{"formula": "Sn4Zn2S3Se3", "sg": "C2/m", "case": "at 3 GPa", "xc": "DFT-PBEsol", "calculated E_g [eV]": 0.0}
{"formula": "SnSi4O9", "sg": "C2, No. 5", "xc": "MGGAC", "remark": "doubtful", "electron effective mass [m₀]": 1.36}
{"formula": "AuPTe", "sg": "Cm, No. 8", "case": "uniaxially strained by -1.2% along [010]", "xc": "DFT-HSE06", "N(E) within ~0.2 eV of E_F [states/eV per atom]": 0.214}
{"formula": "CrFe2Ru", "sg": "I-4m2, No. 119", "xc": "PET-OMat-S (machine-learned potential)", "lowest zone-centre optic mode frequency (negative when imaginary) [cm^-1]": 167.7}
{"formula": "Co3Pt2PdNi2", "sg": "Pmmm, No. 47", "case": "uniaxially strained by +1.2% along [001]", "xc": "DFT-r2SCAN", "a [Å]": 3.626, "length of lattice vector b [Å]": 3.683, "c-axis lattice parameter [Å]": 7.603, "ρ [g/cm3]": 12.93, "mean NN distance [Å]": 2.570, "min. Pt–1NN distance [Å]": 2.565}
{"formula": "GeSi5", "sg": "C222, No. 21", "xc": "evGW0@r2SCAN", "calculated E_g [eV]": 1.0}
{"formula": "Y3In3ZrTe8", "sg": "R-3m, No. 166", "xc": "DFT-r2SCAN", "a [Å]": 8.665, "c-axis lattice parameter [Å]": 24.18, "ρ [g/cm3]": 5.461, "mean NN distance [Å]": 3.078}
{"formula": "Fe6PtNi", "sg": "Fm-3m, No. 225", "case": "+2.25% isotropic strain within the (110) plane", "xc": "DFT-r2SCAN", "N(E) within ~0.2 eV of E_F [states/eV per atom]": 0.796, "spin polarization near the Fermi level [%]": -67.99, "largest local spin magnetic moment μ_spin [μ_B]": 2.911}